First-principles data

r2SCAN+SOC predicts that SrCa2Po3 (space group Immm) has a valence spin splitting of 0.00 meV, a valence spin splitting coefficient α of 0.00 eV Å, a conduction spin splitting of 0.00 meV and a conduction spin splitting coefficient α of 0.00 eV Å.